Calculated properties

| Crystal | Symmetry | System | Method | Remark | Result |
|---|---|---|---|---|---|
| W on Ga's site with added H near the interface of amorphous Al2O3 on β-Ga2O3(-201) | - | 2.3 Å into the β-Ga2O3 from interface 1 | HSE06 | one site in one model; shallow levels aren't counted; the passivant doesn't stay bonded at the defect; its depth differs with its charge | stable charge with the Fermi level at the VBM of β-Ga2O3 4 e; stable charge with the Fermi level at the CBM of β-Ga2O3 2 e |
| exchange reaction NbH3Cl2(g) + BH3(g) → NbH4Cl(g) + BH2Cl(g) | - | - | collision-limit rate theory on CCSD(T)//ωB97X-D3(BJ) | not checked against measurements; no saddle was found, and the real rate may be far lower; the pair may be trapped as a complex | log10 of an upper bound on the rate constant in cm³ molecule⁻¹ s⁻¹ (100 °C, high-pressure limit) -25.0; log10 of an upper bound on the rate constant in cm³ molecule⁻¹ s⁻¹ (200 °C, high-pressure limit) -21.4; log10 of an upper bound on the rate constant in cm³ molecule⁻¹ s⁻¹ (300 °C, high-pressure limit) -19.0; log10 of an upper bound on the rate constant in cm³ molecule⁻¹ s⁻¹ (400 °C, high-pressure limit) -17.4 |
| PtAl2 | Fm-3m | interstitial F, most stable site, F next to 2 Al, host Pt displaced off the lattice sites, F taken from F2 gas | RPBE on rescaled r2SCAN geometries | not checked against measurements; the lowest interstitial has a host atom off its site, which may take a high barrier to reach; in the undisturbed crystal it would dissolve less, bind to vacancies more strongly and perhaps move faster | solution energy (without zero-point energy) -1.84 eV; solution energy (with zero-point energy from r2SCAN) -1.82 eV |
| AlH2(dmap) adsorbed on Ni(111) | - | dmap: 1-dimethylamino-2-propoxide | rev-vdW-DF2 | this method missed its lab check; some starts fell apart, so it may be short-lived | adsorption energy (negative if bound) -2.38 eV; formation energy (against Al(s), CH4(g), H2O(g), NH3(g) and H2(g)) 1.35 eV |
| gaseous Mo(C2Me2)(CO)5 | - | name: (2-butyne)pentacarbonylmolybdenum | binary-encounter-Bethe (BEB) theory on Hartree-Fock orbitals with an ωB97M-V threshold | not checked against measurements | total electron-impact ionization cross section at 50 eV 24.3 Å²; total electron-impact ionization cross section at 70 eV 26.7 Å²; total electron-impact ionization cross section at 100 eV 26.8 Å²; total electron-impact ionization cross section at 200 eV 22.3 Å²; total electron-impact ionization cross section at 500 eV 13.6 Å²; total electron-impact ionization cross section at 1000 eV 8.39 Å² |
| (10-10) LaCl3 surface | - | reaction La* + 3 Cl* + 3 Htfac(g) → La vacancy + La(tfac)3(g) + 3 HCl(g) (tfac = trifluoroacetylacetonate) at a top La atom (originally bonded to 8 Cl), 1.96 nm² cell | HSE06-D3(BJ)//r2SCAN+rVV10 | r2SCAN+rVV10 missed its lab check on which materials etch | overall reaction energy per atom removed 4.11 eV |
| bilayer of GaSe-type GaInSe2 (Se-In-Ga-Se from the bottom) on GaSe-type GaInSe2 (Se-Ga-In-Se from the bottom) in AbbA CbbC stacking | - | sites lettered from the bottom, anions in capitals | rev-vdW-DF2 with spin-orbit coupling | not checked against measurements | valence band maximum relative to the vacuum above (at 0.19 of the way from Γ to K) -5.636 eV; share of the valence band maximum on layer 1 from the bottom 50 %; share of the valence band maximum on layer 2 from the bottom 50 %; conduction band minimum relative to the vacuum above (at Γ) -4.715 eV; share of the conduction band minimum on layer 1 from the bottom 50 %; share of the conduction band minimum on layer 2 from the bottom 50 % |
| amorphous GaZnO_x (Ga/Zn = 1/1) | - | O atom (bonded to 3 Ga and 1 Zn at 1.87 to 2.27 Å), defect-free, quenched sample 4 | HSE06 on r2SCAN geometries | such values missed their lab check; a learned potential made the glass | quadrupole coupling C_Q of ¹⁷O 3.20 MHz |
| splitting of surface-bound Si2H6 into adsorbed SiH3SiH2 and one hydrogen adatom on the silicon-terminated (112) face of tetragonal MoSi2 precovered with 4.8 chlorine atoms per square nanometer | - | 1.24 nm² cell | RPBE//rev-vdW-DF2 | the surface itself rearranges; the layer rearranges into a higher form than its reference, and a lower one may exist; any barrier to entering the layer is left out; only an estimate, as no saddle converged | energy of the transition state relative to the gas-phase reactant 1.46 eV |
| diamond cubic Si | Fd-3m, cubic | In-Ni pair (In_Si–Ni_i), charge 0, spin 1/2, about Cs symmetry, nucleus: Ni with 5 Si at 2.27 to 2.37 Å and 1 In at 2.53 Å, part of the defect and with the most spin | DD-PBE0 on HSE06 geometries | not checked against measurements | quadrupole coupling eQVzz/h of ⁶¹Ni -6.47 MHz |
| reaction Ru(Me-amd)2(CO)2* → Ru(Me-amd)(CO)2* + Me-amd* on Ru(10-15) precovered with 11.8 H per nm² | - | 1.69 nm² cell, Me-amd: N,N'-dimethylacetamidinate | harmonic transition-state theory on optB88-vdW//rev-vdW-DF2 | the same calculation in rev-vdW-DF2 missed its lab check on clean surfaces' barriers; the barrier may be far too high, as the path may not begin at the reactant's lowest pose; the saddle has no imaginary mode on a rigid slab; any barrier to entering the layer is left out; may be too fast, as any rise to the separated fragments isn't counted | log10 of the reaction probability per collision from the gas (300 °C, if the layer doesn't block it) 0.0 |
| reaction Al(Me-amd)I* → AlI* + Me-amd* on Al/Cu-terminated θ-CuAl2(101) | - | Me-amd: N,N'-dimethylacetamidinate | RPBE//rev-vdW-DF2 | - | activation barrier from the adsorbed reactant 0.93 eV |
| interstitial B at the coincidence interface of tetragonal MoSi2(110) with Ti(0001) | - | one solute atom per 0.71 nm², matched at 4:9 surface cells, rotated by 0.1°, Ti strained by 2.8% and 2.5% | r²SCAN | not checked against measurements; an idealized interface, with no sites tried inside the Ti; a lower, rearranged form isn't counted | segregation energy from an interstitial site in bulk MoSi2 (negative if bound) (most stable site) -2.16 eV |
| MgZn3Se4 | P-43m | Ni on Mg's site, an ordered alloy, with the pure elements as reservoirs | rev-vdW-DF2 with HSE06 band edges | not checked against measurements | formation energy with Fermi level in mid gap 2.90 eV; most stable charge with Fermi level in mid gap 0.00 e |
| bare Cu(100) | - | ordered monolayer of the amine C6H7N (R-NH2 → RNH2*, R = phenyl), 5.26 molecules per nm², 2 per cell | rev-vdW-DF2 | not checked against measurements | work function of the uncoated surface 4.81 eV |
| bare Au(111) surface | - | reaction SiH4 → SiH3* + H* (dissociative adsorption), 1.16 nm² cell | r2SCAN+rVV10 | - | Si-H distance at the transition state (a bond that the reaction breaks) 2.05 Å; lower bound on the transition state's imaginary frequency 335 cm-1 |
| 3C-SiC | F-43m | B on C's site next to P on Si's site, 3C polytype, charge +1, spin 1/2, about Cs symmetry, nucleus: Si with 3 C at 1.87 to 1.90 Å and 1 B at 2.01 Å, 2.01 Å from the atom with the most spin, mean of 2 alike | PBEsol on HSE06 geometries | probably depends on the cell's size; the isotropic part lacks core polarization | isotropic ²⁹Si hyperfine coupling a -8.38 MHz; axial ²⁹Si hyperfine coupling b (A∥ = a + 2b) -9.43 MHz |
| Ni3Si | Pm-3m, cubic | Br bound to the Ni vacancy, Br next to 11 Ni and 1 Si, one Si atom moved from its own site to a site of Ni, including the vacancy's formation, Br taken from HBr with release of H2, removed Ni referred to the pure element | PBEsol on rescaled r2SCAN geometries | not checked against measurements | solution energy (without zero-point energy) 4.93 eV; solution energy (with zero-point energy from r2SCAN) 4.92 eV |
| NH2NH adsorbed on Rh(111) precovered with 1.3 hfac per nm² | - | 1.57 nm² cell, hfac: hexafluoroacetylacetonate | RPBE//rev-vdW-DF2 | the same calculation in rev-vdW-DF2 missed its lab check on clean surfaces; the clean surface's cell may differ in width | change in adsorption energy from the clean surface (positive if weaker) -0.35 eV |
| ordered Hf0.5Zr0.5O2 | Pc, monoclinic | N-Y pair (N_O–Y_Hf), polar orthorhombic phase, Hf and Zr in alternate (001) planes, charge +3, spin 1/2, on the O site with 2 Hf and 1 Zr at a mean 2.11 Å, about C1 symmetry | HSE06 | - | net spin on all the Hf atoms 0.01 electrons; net spin on all the N atoms 0.55 electrons; net spin on all the O atoms 0.41 electrons; net spin on all the Y atoms 0.02 electrons; net spin on all the Zr atoms 0.02 electrons |
| the transition state of the gas-phase ligand exchange BBr3 + BCl3 → BBr2Cl + BBrCl2 | - | singlet path, step 1 of 2 | ωB97X-D3(BJ) | - | B-Br distance (bond that the reaction breaks) 2.02 Å; B-Br Mayer bond order (bond that the reaction breaks) 0.99; B-Cl distance (bond that the reaction breaks) 1.87 Å; B-Cl Mayer bond order (bond that the reaction breaks) 0.95; B-Cl distance (bond that the reaction forms) 2.17 Å; B-Cl Mayer bond order (bond that the reaction forms) 0.57 |
| Sb at the Cu/TiN coincidence phase boundary with (111) planes facing each other and N-terminated TiN | - | substituting for Cu 0.8 Å from the interface plane, one solute atom per 0.66 nm², matched at 4:3 surface cells, rotated by 30°, TiN strained by -2.4% and -2.4% | r²SCAN | not checked against measurements; an idealized interface, with no sites tried inside the TiN | segregation energy from a substitutional site in bulk Cu (negative if bound) 0.97 eV |
| reaction Ir(CH2CHCHCH2)(Cp)* → Ir(cyclo[CCHCHCHCH])(CH2CHCHCH2)* + H* on Ir(111) precovered with 1.9 (Cp) per nm² | - | 1.61 nm² cell | harmonic transition-state theory on optB88-vdW//rev-vdW-DF2 | the same calculation in rev-vdW-DF2 missed its lab check on clean surfaces' barriers; the layer has a lower arrangement that the search missed; may be too fast, as any rise to the separated fragments isn't counted | log10 of the forward rate constant in s⁻¹ (200 °C) 9.6; log10 of the forward rate constant in s⁻¹ (300 °C) 10.2; log10 of the forward rate constant in s⁻¹ (400 °C) 10.6 |
| O_i in a-In-Ga-Zn-O (In:Ga:Zn = 3:2:1) | - | mean over sites | HISS | a learned potential made the glass; not checked against measurements; it may sooner change its charge at some sites; a lower hop is often missed | lowest single-hop barrier (charge -2, the spare oxide ion moves on) 0.83 eV |
| amorphous GaZnO_x (Ga/Zn = 2/1) | - | O atom (bonded to 3 Ga; 2.71 Å from the defect) at an O vacancy with one H 2.2 Å away (charge -1; as H on metal; the missing O was bonded to 2 Ga and 1 Zn; the metals nearest to the vacant site are Ga at 1.2 Å, Zn at 1.9 Å, Ga at 2.4 Å, Ga at 2.7 Å and Zn at 3.1 Å) | HSE06 on r2SCAN geometries | such values missed their lab check; a learned potential made the glass; metals trap two of the electrons | quadrupole coupling C_Q of ¹⁷O 6.52 MHz |
| a regular Si-Si bond with added F near the interface of SiO2 on relaxed Si0.25Ge0.75(001) | - | 0.7 Å into the Si0.25Ge0.75 from interface 2 | HSE06 | one site in one model; the passivant doesn't stay bonded at the defect; the defect moves or rebonds away from this site; not checked against measurements | binding energy (positive if bound) relative to a free F atom (Fermi level at mid-gap of Si0.25Ge0.75) 4.04 eV; binding energy (positive if bound) relative to a free F atom (Fermi level at the CBM of Si0.25Ge0.75) 4.45 eV |
| perovskite CaTiO3 with K substituting for 2 Ca and 1 missing O per 8 formula units | - | lowest arrangement found, stress-free, space group Pm, pseudocubic axes a ≤ b ≤ c, single domain at 0 K and fixed strain | LDA | the same calculation in r2SCAN+rVV10 missed its lab check; the perovskite cell's tilts and polarity may come from its cation order; functionals disagree over twofold along one direction; the cell is polar, so this may be a frozen ferroelectric's response; r2SCAN+rVV10 overestimates undoped CaTiO3's permittivity | mean static permittivity 115; static permittivity along a 155; static permittivity along b 88.7; static permittivity along c 101 |
| ZrSiO4 | I41/amd | P on Si's site, charge 0, spin 1/2, about Cs symmetry, nucleus: O with 1 Si at 1.63 Å and 2 Zr at 2.09 to 2.33 Å, 2.33 Å from the atom with the most spin | HSE06 | this charge is never the stable one | isotropic ¹⁷O hyperfine coupling a 1.39 MHz; axial ¹⁷O hyperfine coupling b (A∥ = a + 2b) -0.65 MHz; quadrupole coupling eQVzz/h of ¹⁷O -3.12 MHz; field-gradient asymmetry η 0.61; net spin on the atom (in its Voronoi cell) 0.010 electrons |
| adsorbate-free monoclinic WO3(001) surface | - | ordered monolayer of C6H6O (R-OH → RO* + H*, R = phenyl, H* on a surface anion), 1.84 molecules per nm², 1 per cell | BEEF-vdW on rev-vdW-DF2 geometries | not checked against measurements; protons moved, so the layer isn't quite the equation's product | reaction energy per molecule (from the uncoated surface and the gas, negative if favourable) -0.77 eV |
| gaseous WBr5 | - | name: tungsten pentabromide | binary-encounter-Bethe (BEB) theory on G0W0 levels//ωB97X-D3(BJ) | not checked against measurements | total electron-impact ionization cross section at 70 eV 26.7 Å²; total electron-impact ionization cross section at 100 eV 24.9 Å²; total electron-impact ionization cross section at 200 eV 18.6 Å²; total electron-impact ionization cross section at 500 eV 10.4 Å²; total electron-impact ionization cross section at 1000 eV 6.21 Å² |
| zinc-blende InP | F-43m | In on P's site, net spin 2 μB at charge +2 and 3 μB at charge +1 | r²SCAN | the spin is unsure; such energies were too low in their lab check | vertical emission energy if radiative (electron capture at charge +2) 0.76 eV; vertical photoionization energy (hole release from charge +2) 0.27 eV |
| hydroxylated (0001) surface of α-Al2O3 at a bridging OH coverage of 15.3 nm⁻² | - | band of the bend of OH bonded to two Al (mixed with the Si-O stretch of O bonded to two Al and Si; the higher in wavenumber of 2 such; 7 modes per cell) at the reacting site before the step O-SiMe3* + ZnEt2 → O-ZnEt* + SiMe3Et (earlier: SiMe3(NMe2) binds at O-H and loses NMe2 as HNMe2), 1.4 nm² cell | GGA-PBEsol | such values missed their lab check in r2SCAN+rVV10 | harmonic wavenumber (intensity-weighted mean) 896 cm-1 |